{"compound": "MgHfHg₆", "space_group": "#187", "system": "uniaxial strain ∥ [0001]: -1.5%", "method": "DFT-r2SCAN", "D(E) averaged from about 0.2 eV below to about 0.2 eV above E_F [states/eV per atom]": 0.443, "strain energy [meV per atom]": 0.873, "axial stress under uniaxial loading (tensile positive) [GPa]": -0.933}
{"compound": "La₃Ti₂N₃O₄", "space_group": "#119", "system": "uniaxial strain ∥ [110]: -2%", "method": "DFT-PBE", "conduction-band effective mass [m₀]": 0.46}
{"compound": "Sb₂NAs", "space_group": "#115", "method": "DFT-PBE", "ΔE_f [eV atom⁻¹]": 0.55}
{"compound": "rhombohedral BiAlO3", "space_group": "R3c", "system": "on the lattice of BiFeO3", "method": "DFT-PBE", "computed band gap [eV]": 2.75}
{"compound": "TiNb₂N₃", "space_group": "#12", "method": "SevenNet-l3i5 (machine-learned potential)", "G_Hill [GPa]": 91.31, "isotropic Young's modulus in the Voigt–Reuss–Hill (VRH) scheme [GPa]": 245.9}
{"compound": "Y₆GaC₂Pb", "space_group": "#123", "method": "DFT (LDA)", "ΔE_f [eV atom⁻¹]": -0.61}
{"compound": "Mg3ZnO4", "space_group": "Cmmm", "method": "PET-OMAD-S+D3(BJ) (machine-learned potential)", "cell volume per atom [Å3/atom]": 9.2}
{"compound": "C15 LaIr₂", "system": "(001)-plane biaxial strain: -4.5%, cell clamped out of plane", "method": "DFT-PBE", "strain energy [meV per atom]": 109.0, "mean in-plane stress σ_∥ (positive = tensile) [GPa]": -22.29}